Computed values

| crystal | symmetry | case | functional | remark | result |
|---|---|---|---|---|---|
| InGaZnO4 | P2/m | Ga on Zn's site next to a vacancy of O, with its cations ordered, on the O site with 3 In + 1 Zn neighbours at a mean 2.12 Å, net spin 1 μB at charge +2 and 0 μB at charge +1, in a metastable form at charge +1 | DD-r2SCAN + one-dimensional multiphonon theory with HSE06 coupling | one charge is never the lowest (negative U); the pair isn't bound at some charges; one vibration describes it poorly; from an extrapolated curve; near or past the s-wave limit, so it only shows fast capture; such values missed their lab check badly, and real capture can be far faster | direct multiphonon electron capture cross-section at 300 K, charge state +2 4.6e-12 cm² |
| corundum (Al2O3) | - | substitutional palladium impurity at the aluminum site (PdAl), total magnetic moment 1 μB for q = -2 and 0 μB for q = -3 | r2SCAN + one-dimensional multiphonon theory with HSE06 coupling | other routes probably dominate; such values missed their lab check badly, and real capture can be far faster | direct multiphonon electron capture cross-section at 300 K, charge state -2 1.6e-21 cm² |
| Si | - | sulfur substitutional (SSi), total magnetic moment 1 μB for q = +1 and 0 μB for q = 0 | r2SCAN + one-dimensional multiphonon theory with HSE06 coupling | from an extrapolated curve; other routes probably dominate; such values missed their lab check badly, and real capture can be far faster | direct multiphonon electron capture cross-section at 300 K, charge state +1 4.2e-16 cm² |
| cubic In2O3 | - | substitutional sulfur impurity at the oxygen site (SO), total magnetic moment 1 μB for q = +1 and 0 μB for q = 0 | HSE06 + one-dimensional multiphonon theory | one charge is never the lowest (negative U); the host also self-traps holes; from an extrapolated curve; such values missed their lab check badly, and real capture can be far faster | direct NMP hole capture cross section, 300 K, charge state 0 2.2e-15 cm²; direct NMP hole capture cross section, 150 K, charge state 0 2.9e-15 cm²; direct NMP hole capture cross section, 450 K, charge state 0 1.8e-15 cm²; Cp (300 K, direct multiphonon capture, defect charge q = 0 before capture) 1.1e-08 cm³/s; local Arrhenius activation energy of the cross-section for capturing a hole at charge 0, near 300 K -0.01 eV |
| gallium nitride (GaN) | - | vacancy–hydrogen defect pair (V_N–H_i), total magnetic moment 0 μB for q = +2 and 1 μB for q = +1 | r2SCAN + one-dimensional multiphonon theory with HSE06 coupling | one charge is never the lowest (negative U); one vibration describes it poorly; from an extrapolated curve; near or past the s-wave limit, so it only shows fast capture; such values missed their lab check badly, and real capture can be far faster | direct multiphonon electron capture cross-section at 300 K, charge state +2 2.6e-14 cm² |
| beta-Si3N4 | - | germanium–vacancy defect pair (GeSi–VN), N sublattice position coordinated by 3 Si atoms, mean separation 1.74 Å, total spin magnetization 1 μB (charge state -2), 0 μB (charge state -3), metastable state of the -2 defect | HISS + one-dimensional multiphonon theory with HSE06 coupling | it has rearranged away from the named sites; the carrier changes its orbital on the way; other routes probably dominate; the repulsion is overstated; such values missed their lab check badly, and real capture can be far faster | direct multiphonon electron capture cross-section at 300 K, charge state -2 3.6e-24 cm² |
| monoclinic HfO2 | P2_1/c, monoclinic | substitutional arsenic impurity at the hafnium site (AsHf), total magnetic moment 0 μB for q = +1 and 1 μB for q = 0 | HSE06 + one-dimensional multiphonon theory | one charge is never the lowest (negative U); from an extrapolated curve; other routes probably dominate; depends on where the coupling is taken; such values missed their lab check badly, and real capture can be far faster | direct multiphonon electron capture cross-section at 300 K, charge state +1 3.6e-16 cm²; direct multiphonon electron capture cross-section at 150 K, charge state +1 4.1e-16 cm²; direct multiphonon electron capture cross-section at 450 K, charge state +1 4.1e-16 cm²; electron capture coefficient Cn at 300 K by direct multiphonon capture, initial charge state +1 3.4e-09 cm³/s; activation energy of the electron capture cross-section near 300 K, charge state +1 0.00 eV |
| CuAu-I ordered InGaAs2 | - | antisite indium on the arsenic sublattice (InAs), total magnetic moment 1 μB for q = +1 and 0 μB for q = 0 | r2SCAN + one-dimensional multiphonon theory with HSE06 coupling | other routes probably dominate; such values missed their lab check badly, and real capture can be far faster | direct multiphonon electron capture cross-section at 300 K, charge state +1 2.1e-16 cm² |
| 4H-SiC | P6_3mc, hexagonal | substitutional cobalt impurity at the silicon site (CoSi), at the h site of Si, total magnetic moment 3 μ_B for q = 0 and 4 μ_B for q = -1, metastable configuration for q = 0 | DD-r2SCAN + one-dimensional multiphonon theory with HSE06 coupling | the spin is unsure; from an extrapolated curve; other routes probably dominate; such values missed their lab check badly, and real capture can be far faster | direct NMP hole capture cross section, 300 K, charge state -1 3.3e-16 cm² |
| gallium arsenide (GaAs) | - | silicon–vacancy defect pair (SiGa–VAs), M_tot = 0 μ_B at q = +2, M_tot = 1 μ_B at q = +1, metastable state at q = +2 | r2SCAN + one-dimensional multiphonon theory with HSE06 coupling | one charge is never the lowest (negative U); the pair isn't bound at some charges; one vibration describes it poorly; such values missed their lab check badly, and real capture can be far faster | direct NMP hole capture cross section, 300 K, charge state +1 3.8e-16 cm² |
| diamond (C) | - | vacancy (VC), total magnetic moment 3 μB for q = -1 and 2 μB for q = -2 | HISS + one-dimensional multiphonon theory with HSE06 coupling | from an extrapolated curve; other routes probably dominate; such values missed their lab check badly, and real capture can be far faster | direct multiphonon electron capture cross-section at 300 K, charge state -1 3.5e-22 cm² |
| wurtzite AlN | P63mc | Y on Al's site next to a vacancy of Al, net spin 2 μB at charge -1 and 1 μB at charge -2, in a metastable form at charge -2 | HISS + one-dimensional multiphonon theory with HSE06 coupling | from an extrapolated curve; other routes probably dominate; such values missed their lab check badly, and real capture can be far faster | direct NMP hole capture cross section, 300 K, charge state -2 9.9e-22 cm² |
| alpha-quartz SiO2 | P3221 | Al on Si's site, net spin 1 μB at charge 0 and 0 μB at charge -1 | r2SCAN + one-dimensional multiphonon theory with HSE06 coupling | from an extrapolated curve; near or past the s-wave limit, so it only shows fast capture; depends on where the coupling is taken; such values missed their lab check badly, and real capture can be far faster | direct NMP hole capture cross section, 300 K, charge state -1 5.5e-13 cm² |
| β-Ga2O3 | C2/m | Fe on Ga's site, on the Ga site with 6 O neighbours at a mean 2.00 Å, net spin 4 μB at charge +1 and 5 μB at charge 0 | r2SCAN + one-dimensional multiphonon theory with HSE06 coupling | the spin is unsure; the host also self-traps holes; from an extrapolated curve; such values missed their lab check badly, and real capture can be far faster | direct NMP hole capture cross section, 300 K, charge state 0 6.4e-16 cm² |
| hexagonal La2O3 | P-3m1 | vacancy of La, net spin 0 μB at charge -1 and 1 μB at charge -2, in a metastable form at charge -2 | HISS + one-dimensional multiphonon theory with HSE06 coupling | a lower electronic state was found; one charge is never the lowest (negative U); the carrier changes its orbital on the way; one vibration describes it poorly; the host also self-traps holes; other routes probably dominate; near or past the s-wave limit, so it only shows fast capture; such values missed their lab check badly, and real capture can be far faster | direct NMP hole capture cross section, 300 K, charge state -2 4.9e-15 cm² |
| zinc-blende SiGe | - | native germanium interstitial (Ge_i), chemically ordered alloy, total spin moment of 1 μ_B in the +1 charge state and 0 μ_B in the 0 charge state, with the +1 state in a metastable geometry | HISS + one-dimensional multiphonon theory with HSE06 coupling | one charge is never the lowest (negative U); the same atoms are lower as another defect; one vibration describes it poorly; such values missed their lab check badly, and real capture can be far faster | direct NMP hole capture cross section, 300 K, charge state 0 3.2e-14 cm² |